DFT results

the aqueous cleavage of the Ge-N bond of Ge(OH)3-NHGeH3 (a cluster model of germanium oxynitride) by HF2⁻ (3 further explicit waters, etchant at 1 mol/L, associative path) was studied in ωB97M-V/SMD//B3LYP-D4 (remark: this method missed its lab check), where its Gibbs energy of the reactant complex relative to the separated reactants (25 °C) equals 16.2 kJ/mol, its Gibbs energy of the first transition state relative to the separated reactants (Ge-F forms, 25 °C) equals 22.8 kJ/mol, its Gibbs energy of the first intermediate relative to the separated reactants (adduct, 25 °C) equals -23.5 kJ/mol, its Gibbs energy of the second transition state relative to the separated reactants (Ge-F forms, 25 °C) equals -1.2 kJ/mol, its Gibbs energy of the second intermediate relative to the separated reactants (adduct, 25 °C) equals -26.2 kJ/mol and its Gibbs energy of the third transition state relative to the separated reactants (Ge-N breaks, 25 °C) equals 5.6 kJ/mol.
the aqueous cleavage of the In-O bond of In(OH)2(H2O)-OSn(OH)3 (a cluster model of an oxide of In, Ga, Zn or Sn, such as IGZO or ITO) by H2O2 (keeping its O-O bond) (3 further explicit waters, etchant at 1 mol/L, a path on which the metal first binds the new group) was studied in ωB97M-V/C-PCM//B3LYP-D4 (remark: this method missed its lab check; includes the metal's uptake of water; the metal may hold too few waters; forms with a further bridge, which can be much lower, were left out), where its Gibbs energy of the reactant complex relative to the separated reactants (25 °C) equals -73.0 kJ/mol, its Gibbs energy of the first transition state relative to the separated reactants (In-O forms, 25 °C) equals -71.4 kJ/mol, its Gibbs energy of the first intermediate relative to the separated reactants (with the bond whole and a new group other than water on the metal, 25 °C) equals -91.9 kJ/mol, its Gibbs energy of the second transition state relative to the separated reactants (2 H transfers, 25 °C) equals -76.3 kJ/mol, its Gibbs energy of the second intermediate relative to the separated reactants (with the bond whole and a new group other than water on the metal, 25 °C) equals -94.0 kJ/mol and its Gibbs energy of the third transition state relative to the separated reactants (In-O breaks, 25 °C) equals -41.0 kJ/mol.
water attack on the SiN_x model cluster Si(NHSiH3)(NH2)2-NHSiH3 in the aqueous phase with rupture of the Si–N bond (3 further explicit waters, in pure water, associative path) was studied in PBE0-D3(BJ)/SMD//B3LYP-D4 (remark: this method missed its lab check), where its Gibbs energy of the reactant complex relative to the separated reactants (25 °C) equals 6.5 kJ/mol, its Gibbs energy of the first transition state relative to the separated reactants (Si-O forms, 25 °C) equals 74.7 kJ/mol, its Gibbs energy of the first intermediate relative to the separated reactants (adduct, 25 °C) equals -4.5 kJ/mol, its Gibbs energy of the second transition state relative to the separated reactants (H transfer, 25 °C) equals 34.3 kJ/mol, its Gibbs energy of the second intermediate relative to the separated reactants (adduct, 25 °C) equals 30.4 kJ/mol and its Gibbs energy of the third intermediate relative to the separated reactants (adduct, 25 °C) equals 14.0 kJ/mol.
the aqueous cleavage of the Sn-O bond of Sn(CH3)(OH)2-OSn(OH)2CH3 (a cluster model of a tin-oxo resist) by OH⁻ (3 further explicit waters, etchant at 1 mol/L, hydrolysis) was studied in LC-ωPBE-D3(BJ)/SMD//B3LYP-D4 (remark: this method missed its lab check; includes the metal's uptake of water; the metal may hold too few waters; forms with a further bridge, which can be much lower, were left out), where its Gibbs energy of the reactant complex relative to the separated reactants (25 °C) equals -51.6 kJ/mol and its Gibbs energy of the product complex relative to the separated reactants (25 °C) equals -28.8 kJ/mol.
the two-HF pathway for Sn–O cleavage in the Sn(OH)3-OSn(OH)3 model of SnO2 in aqueous solution (3 further explicit waters, etchant at 1 mol/L, its parts already together, a path on which the metal first binds the new group) was studied in ωB97M-V/SMD//B3LYP-D4 (remark: this method missed its lab check; includes the metal's uptake of water; the metal may hold too few waters; forms with a further bridge, which can be much lower, were left out), where its Gibbs energy of the reactant complex relative to the separated reactants (25 °C) equals -80.1 kJ/mol, its Gibbs energy of the first transition state relative to the separated reactants (Sn-F forms and H transfer, 25 °C) equals -71.4 kJ/mol, its Gibbs energy of the first intermediate relative to the separated reactants (with the bond whole and a new group other than water on the metal, 25 °C) equals -134.5 kJ/mol, its Gibbs energy of the second transition state relative to the separated reactants (Sn-F forms and H transfer, 25 °C) equals -93.1 kJ/mol, its Gibbs energy of the second intermediate relative to the separated reactants (with the bond whole and a new group other than water on the metal, 25 °C) equals -161.7 kJ/mol and its Gibbs energy of the third transition state relative to the separated reactants (Sn-O breaks, 25 °C) equals -98.2 kJ/mol.
the aqueous cleavage of the Si-C bond of Si(OH)3-C2H5 (a cluster model of a low-k film, as made or after a plasma) by F⁻ (3 further explicit waters, etchant at 1 mol/L, associative path) was studied in ωB97M-V/C-PCM//B3LYP-D4 (remark: this method missed its lab check), where its Gibbs energy of the reactant complex relative to the separated reactants (25 °C) equals 9.2 kJ/mol, its Gibbs energy of the first transition state relative to the separated reactants (Si-F forms, 25 °C) equals 54.3 kJ/mol, its Gibbs energy of the intermediate relative to the separated reactants (adduct, 25 °C) equals 43.7 kJ/mol, its Gibbs energy of the second transition state relative to the separated reactants (Si-C breaks and H transfer, 25 °C) equals 166.8 kJ/mol and its Gibbs energy of the product complex relative to the separated reactants (25 °C) equals -66.1 kJ/mol.
Within ωB97M-V/C-PCM//B3LYP-D4, SiF3–CH3 + OH⁻(aq) (Si–C cleavage, low-k SiCOH cluster model) (2 further explicit waters, etchant at 1 mol/L, associative path) (remark: this method missed its lab check) is found to have a Gibbs energy of the reactant complex relative to the separated reactants (25 °C) of 34.6 kJ/mol, a Gibbs energy of the first transition state relative to the separated reactants (Si-O forms and H transfer, 25 °C) of 37.8 kJ/mol, a Gibbs energy of the intermediate relative to the separated reactants (adduct, 25 °C) of -68.5 kJ/mol, a Gibbs energy of the second transition state relative to the separated reactants (Si-O forms, Si-C breaks and H transfer, 25 °C) of 73.8 kJ/mol and a Gibbs energy of the product complex relative to the separated reactants (25 °C) of -168.9 kJ/mol.
aqueous-phase scission of the silicon–oxygen bond in Si(OH)3-OSi(OH)3 (a molecular model for SiO2) by the OH⁻ ion (2 further explicit waters, etchant at 1 mol/L, associative path) was studied in r2SCAN-D4/SMD//B3LYP-D4 (remark: this method missed its lab check), where its Gibbs energy of the reactant complex relative to the separated reactants (25 °C) equals -46.3 kJ/mol, its Gibbs energy of the first transition state relative to the separated reactants (Si-O forms and H transfer, 25 °C) equals -2.1 kJ/mol, its Gibbs energy of the intermediate relative to the separated reactants (adduct, 25 °C) equals -13.5 kJ/mol, its Gibbs energy of the second transition state relative to the separated reactants (Si-O breaks, 25 °C) equals 0.9 kJ/mol and its Gibbs energy of the product complex relative to the separated reactants (25 °C) equals -38.0 kJ/mol.
Within PBE0-D3(BJ)/SMD//B3LYP-D4, the aqueous MoO2(OH)-OMoO2OH + HCl reaction (Mo–O cleavage, MoO3 cluster model) (3 further explicit waters, etchant at 1 mol/L, its parts already together, a path on which the metal first binds the new group) (remark: this method missed its lab check; includes the metal's uptake of water; the metal may hold too few waters; forms with a further bridge, which can be much lower, were left out) is found to have a Gibbs energy of the reactant complex relative to the separated reactants (25 °C) of -10.1 kJ/mol, a Gibbs energy of the first transition state relative to the separated reactants (Mo-Cl forms, 25 °C) of 13.6 kJ/mol, a Gibbs energy of the first intermediate relative to the separated reactants (with the bond whole and a new group other than water on the metal, 25 °C) of -9.5 kJ/mol, a Gibbs energy of the second transition state relative to the separated reactants (H transfer, 25 °C) of 24.5 kJ/mol, a Gibbs energy of the second intermediate relative to the separated reactants (with the bond whole and a new group other than water on the metal, 25 °C) of 27.5 kJ/mol and a Gibbs energy of the third transition state relative to the separated reactants (Mo-O breaks, 25 °C) of 72.9 kJ/mol.
Within PBE0-D3(BJ)/SMD//B3LYP-D4, the aqueous cleavage of the Si-O bond of Si(C3H7)(OH)2-OSiH3 (a cluster model of a low-k film or a silane's monolayer) by water (3 further explicit waters, in pure water, associative path) (remark: this method missed its lab check) is found to have a Gibbs energy of the reactant complex relative to the separated reactants (25 °C) of 9.5 kJ/mol, a Gibbs energy of the intermediate relative to the separated reactants (adduct, 25 °C) of 104.2 kJ/mol, a Gibbs energy of the second transition state relative to the separated reactants (Si-O breaks and 2 H transfers, 25 °C) of 109.9 kJ/mol and a Gibbs energy of the product complex relative to the separated reactants (25 °C) of 19.7 kJ/mol.
the aqueous-phase reaction of F⁻ with SiH(OSiH3)2–OSiH3 (HSQ cluster model) that breaks the Si–O bond (3 further explicit waters, etchant at 1 mol/L, associative path) was studied in LC-ωPBE-D3(BJ)/SMD//B3LYP-D4 (remark: this method missed its lab check), where its Gibbs energy of the reactant complex relative to the separated reactants (25 °C) equals 44.1 kJ/mol, its Gibbs energy of the intermediate relative to the separated reactants (adduct, 25 °C) equals 38.4 kJ/mol, its Gibbs energy of the second transition state relative to the separated reactants (Si-O breaks, 25 °C) equals 77.4 kJ/mol and its Gibbs energy of the product complex relative to the separated reactants (25 °C) equals 45.3 kJ/mol.
Within LC-ωPBE-D3(BJ)/SMD//B3LYP-D4, the wet-etch reaction in which aqueous HF2⁻ breaks the Ge-Ge bond of germanium modeled as a Ge(GeH3)3-GeH3 cluster (3 further explicit waters, etchant at 1 mol/L, direct path with no adduct) (remark: this method missed its lab check) is found to have a Gibbs energy of the reactant complex relative to the separated reactants (25 °C) of 28.5 kJ/mol, a Gibbs energy of the intermediate relative to the separated reactants (with the bond broken and a new group on the center, 25 °C) of 177.5 kJ/mol, a Gibbs energy of the second transition state relative to the separated reactants (2 H transfers, 25 °C) of 181.7 kJ/mol and a Gibbs energy of the product complex relative to the separated reactants (25 °C) of 52.2 kJ/mol.
the aqueous reaction SiF3-N(SiH3)2 + F⁻ + NH4⁺ (Si–N cleavage, silicon nitride cluster model) (3 further explicit waters, etchant at 1 mol/L, its parts already together, associative path) was studied in r2SCAN-D4/SMD//B3LYP-D4 (remark: this method missed its lab check), where its Gibbs energy of the reactant complex relative to the separated reactants (25 °C) equals 29.1 kJ/mol, its Gibbs energy of the first intermediate relative to the separated reactants (adduct, 25 °C) equals -33.0 kJ/mol, its Gibbs energy of the second transition state relative to the separated reactants (Si-O forms, 25 °C) equals -4.8 kJ/mol, its Gibbs energy of the second intermediate relative to the separated reactants (adduct, 25 °C) equals -11.7 kJ/mol, its Gibbs energy of the third transition state relative to the separated reactants (H transfer, 25 °C) equals -5.2 kJ/mol and its Gibbs energy of the third intermediate relative to the separated reactants (adduct, 25 °C) equals -7.3 kJ/mol.
Within ωB97M-V/C-PCM//B3LYP-D4, the Si-Si bond-breaking attack of HF2⁻(aq) on the Si(SiH3)3-SiH3 cluster model of silicon (3 further explicit waters, etchant at 1 mol/L, associative path) (remark: this method missed its lab check) is found to have a Gibbs energy of the reactant complex relative to the separated reactants (25 °C) of 37.7 kJ/mol, a Gibbs energy of the first transition state relative to the separated reactants (Si-F forms and 2 H transfers, 25 °C) of 76.7 kJ/mol, a Gibbs energy of the intermediate relative to the separated reactants (adduct, 25 °C) of 73.8 kJ/mol, a Gibbs energy of the second transition state relative to the separated reactants (Si-Si breaks and H transfer, 25 °C) of 137.1 kJ/mol and a Gibbs energy of the product complex relative to the separated reactants (25 °C) of -28.1 kJ/mol.
the aqueous cleavage of the Si-O bond of SiF3-OSiH3 (a cluster model of SiO2) by HO2⁻ (keeping its O-O bond) (3 further explicit waters, etchant at 1 mol/L, associative path) was studied in DLPNO-CCSD(T)/CBS//B3LYP-D4 plus ωB97M-V/SMD solvation (remark: this method missed its lab check), where its Gibbs energy of the reactant complex relative to the separated reactants (25 °C) equals 22.9 kJ/mol, its Gibbs energy of the first intermediate relative to the separated reactants (adduct, 25 °C) equals -49.1 kJ/mol, its Gibbs energy of the second transition state relative to the separated reactants (Si-O forms, 25 °C) equals -31.0 kJ/mol, its Gibbs energy of the second intermediate relative to the separated reactants (adduct, 25 °C) equals -34.7 kJ/mol, its Gibbs energy of the third transition state relative to the separated reactants (3 H transfers, 25 °C) equals 2.3 kJ/mol and its Gibbs energy of the third intermediate relative to the separated reactants (adduct, 25 °C) equals -37.3 kJ/mol.
Within r2SCAN-D4/SMD//B3LYP-D4, Si–O bond cleavage by HF in the low-k organosilicate cluster model Si(CH3)(OH)2-OSi(OH)3 in aqueous solution (3 further explicit waters, etchant at 1 mol/L, associative path) (remark: this method missed its lab check) is found to have a Gibbs energy of the reactant complex relative to the separated reactants (25 °C) of 4.7 kJ/mol, a Gibbs energy of the first transition state relative to the separated reactants (Si-F forms, 25 °C) of 64.4 kJ/mol, a Gibbs energy of the intermediate relative to the separated reactants (adduct, 25 °C) of 45.7 kJ/mol, a Gibbs energy of the second transition state relative to the separated reactants (Si-O breaks and H transfer, 25 °C) of 46.3 kJ/mol and a Gibbs energy of the product complex relative to the separated reactants (25 °C) of 1.0 kJ/mol.
the aqueous cleavage of the Si-Si bond of SiH-Si across the dimer of a nine-atom cage cut from Si(100) and capped with H (a cluster model of silicon) by F⁻ (3 further explicit waters, etchant at 1 mol/L, associative path) was studied in PBE0-D3(BJ)/SMD//B3LYP-D4 (remark: this method missed its lab check), where its Gibbs energy of the reactant complex relative to the separated reactants (25 °C) equals 31.9 kJ/mol, its Gibbs energy of the first transition state relative to the separated reactants (Si-F forms, 25 °C) equals 76.1 kJ/mol, its Gibbs energy of the first intermediate relative to the separated reactants (adduct, 25 °C) equals 56.3 kJ/mol, its Gibbs energy of the second intermediate relative to the separated reactants (with the bond broken and a new group on the center, 25 °C) equals 68.1 kJ/mol, its Gibbs energy of the third intermediate relative to the separated reactants (with the bond broken and a new group on the center, 25 °C) equals 83.2 kJ/mol and its Gibbs energy of the fourth transition state relative to the separated reactants (H transfer, 25 °C) equals 92.4 kJ/mol.
the aqueous cleavage of the Sn-O bond of Sn(OH)3-OSn(OH)3 (a cluster model of SnO2) by F⁻ (2 further explicit waters, etchant at 1 mol/L, a path on which the metal first binds the new group) was studied in PBE0-D3(BJ)/SMD//B3LYP-D4 (remark: this method missed its lab check; includes the metal's uptake of water; the metal may hold too few waters; forms with a further bridge, which can be much lower, were left out), where its Gibbs energy of the reactant complex relative to the separated reactants (25 °C) equals -53.8 kJ/mol, its Gibbs energy of the first transition state relative to the separated reactants (Sn-F forms and H transfer, 25 °C) equals -40.8 kJ/mol, its Gibbs energy of the intermediate relative to the separated reactants (with the bond whole and a new group other than water on the metal, 25 °C) equals -92.3 kJ/mol, its Gibbs energy of the second transition state relative to the separated reactants (Sn-O breaks, 25 °C) equals -51.4 kJ/mol and its Gibbs energy of the product complex relative to the separated reactants (25 °C) equals -63.9 kJ/mol.
aqueous Si–Si hydrolysis of the silicon model cluster Si(SiH3)(OH)2–SiH3 (3 further explicit waters, in pure water, direct path with no adduct) was studied in r2SCAN-D4/SMD//B3LYP-D4 (remark: this method missed its lab check), where its Gibbs energy of the reactant complex relative to the separated reactants (25 °C) equals 4.6 kJ/mol, its Gibbs energy of the first transition state relative to the separated reactants (Si-O forms, Si-Si breaks and H transfer, 25 °C) equals 78.1 kJ/mol, its Gibbs energy of the intermediate relative to the separated reactants (with the bond broken and a new group on the center, 25 °C) equals 63.4 kJ/mol, its Gibbs energy of the second transition state relative to the separated reactants (H transfer, 25 °C) equals 55.2 kJ/mol and its Gibbs energy of the product complex relative to the separated reactants (25 °C) equals -95.1 kJ/mol.
Within LC-ωPBE-D3(BJ)/SMD//B3LYP-D4, the aqueous cleavage of the Si-O bond of SiF3-OPO(OH)2 (a cluster model of phosphosilicate glass) by F⁻ (3 further explicit waters, etchant at 1 mol/L, associative path) (remark: this method missed its lab check) is found to have a Gibbs energy of the reactant complex relative to the separated reactants (25 °C) of -25.0 kJ/mol, a Gibbs energy of the first intermediate relative to the separated reactants (adduct, 25 °C) of -47.9 kJ/mol, a Gibbs energy of the second transition state relative to the separated reactants (H transfer, 25 °C) of -34.8 kJ/mol, a Gibbs energy of the second intermediate relative to the separated reactants (adduct, 25 °C) of -54.6 kJ/mol, a Gibbs energy of the third transition state relative to the separated reactants (Si-F forms and H transfer, 25 °C) of -37.7 kJ/mol and a Gibbs energy of the third intermediate relative to the separated reactants (adduct, 25 °C) of -68.0 kJ/mol.
Within PBE0-D3(BJ)/SMD//B3LYP-D4, the aqueous Ti(OH)2F-OTi(OH)3 + HF reaction (Ti–O cleavage, TiO2 cluster model) (3 further explicit waters, etchant at 1 mol/L, a path on which the metal first binds the new group) (remark: this method missed its lab check; includes the metal's uptake of water; the metal may hold too few waters; forms with a further bridge, which can be much lower, were left out) is found to have a Gibbs energy of the reactant complex relative to the separated reactants (25 °C) of -2.8 kJ/mol, a Gibbs energy of the first transition state relative to the separated reactants (Ti-F forms and H transfer, 25 °C) of 16.0 kJ/mol, a Gibbs energy of the first intermediate relative to the separated reactants (with the bond whole and a new group other than water on the metal, 25 °C) of -33.0 kJ/mol, a Gibbs energy of the second transition state relative to the separated reactants (H transfer, 25 °C) of -2.3 kJ/mol, a Gibbs energy of the second intermediate relative to the separated reactants (with the bond whole and a new group other than water on the metal, 25 °C) of -8.5 kJ/mol and a Gibbs energy of the third transition state relative to the separated reactants (Ti-O breaks, 25 °C) of 11.3 kJ/mol.
the aqueous cleavage of the Si-O bond of SiF-O at a corner of the cube Si8O12, whose other corners bear H (a cluster model of SiO2) by H3PO4 (3 further explicit waters, etchant at 1 mol/L, associative path) was studied in ωB97M-V/SMD//B3LYP-D4 (remark: this method missed its lab check), where its Gibbs energy of the reactant complex relative to the separated reactants (25 °C) equals 24.7 kJ/mol, its Gibbs energy of the first transition state relative to the separated reactants (Si-O forms, 25 °C) equals 54.7 kJ/mol, its Gibbs energy of the intermediate relative to the separated reactants (adduct, 25 °C) equals 24.6 kJ/mol, its Gibbs energy of the second transition state relative to the separated reactants (Si-O breaks and H transfer, 25 °C) equals 77.7 kJ/mol and its Gibbs energy of the product complex relative to the separated reactants (25 °C) equals 23.1 kJ/mol.
Within PBE0-D3(BJ)/SMD//B3LYP-D4, the aqueous cleavage of the Si-N bond of Si(NH2)-NH at a corner of the cage Si4(NH)6, whose other corners bear H (a cluster model of silicon nitride) by water (3 further explicit waters, in pure water, associative path) (remark: this method missed its lab check) is found to have a Gibbs energy of the reactant complex relative to the separated reactants (25 °C) of -3.2 kJ/mol, a Gibbs energy of the first transition state relative to the separated reactants (Si-O forms and H transfer, 25 °C) of 73.3 kJ/mol, a Gibbs energy of the intermediate relative to the separated reactants (adduct, 25 °C) of 28.9 kJ/mol, a Gibbs energy of the second transition state relative to the separated reactants (Si-N breaks, 25 °C) of 39.0 kJ/mol and a Gibbs energy of the product complex relative to the separated reactants (25 °C) of -92.7 kJ/mol.
Within ωB97M-V/SMD//B3LYP-D4, Si(GeH3)2(OH)-H + HF (Si-H cleavage in water, SiGe cluster model) (3 further explicit waters, etchant at 1 mol/L, associative path) (remark: this method missed its lab check) is found to have a Gibbs energy of the reactant complex relative to the separated reactants (25 °C) of 16.0 kJ/mol, a Gibbs energy of the first transition state relative to the separated reactants (Si-F forms and 2 H transfers, 25 °C) of 55.8 kJ/mol, a Gibbs energy of the intermediate relative to the separated reactants (adduct, 25 °C) of 54.8 kJ/mol, a Gibbs energy of the second transition state relative to the separated reactants (Si-H breaks and H transfer, 25 °C) of 69.7 kJ/mol and a Gibbs energy of the product complex relative to the separated reactants (25 °C) of -72.5 kJ/mol.